{"formula": "titanium aluminum nitride (Ti2AlN)", "sg": "#194", "case": "Rh_Al, dopant: Rh, 25%", "xc": "PBEsol", "density of states within about 0.4 eV of the Fermi energy [states/eV per atom]": 0.513}
{"formula": "palladium tin phosphide (Pd6Sn2P)", "sg": "#157", "case": "Al_Sn, substitution level 1/12", "xc": "HSE06", "density of states within about 0.4 eV of the Fermi energy [states/eV per atom]": 0.186}
{"formula": "CsCl-type CoSi", "sg": "Pm-3m", "case": "Pd substituting for Co, 1 in 16", "xc": "r2SCAN", "density of states within about 0.4 eV of the Fermi energy [states/eV per atom]": 0.395, "spin polarization near EF [%]": -47.29, "largest local magnetic moment (spin contribution) [μB]": 1.005}
{"formula": "Sc-Pd-Cu-Ga compound Sc4PdCu2Ga", "sg": "#166", "case": "(10-10) surface plane, film 4.0 angstroms in thickness", "xc": "GAM", "density of states within about 0.2 eV of the Fermi energy [states/eV per atom]": 1.236}
{"formula": "SrH4N2", "sg": "Fddd", "case": "Rb substituting for Sr, 1 in 4", "xc": "LAK", "calculated largest energy gap near the Fermi level [eV]": 2.472, "calculated highest occupied to lowest unoccupied eigenvalue gap [eV]": 0.000}
{"formula": "Bi2In3SbTe9", "case": "isolated sheet", "xc": "HSE06", "remark": "doubtful", "electron affinity (EA) [eV]": 4.93}
{"formula": "cadmium hexafluorozirconate (CdZrF6)", "sg": "#225", "case": "(001) surface plane, film 12.7 angstroms in thickness", "xc": "r2SCAN+rVV10", "surface energy [J/m2]": 0.39}
{"formula": "Pd5Te", "sg": "C2/m", "xc": "vdW-DF3-opt2", "formation energy [eV per atom]": -0.16}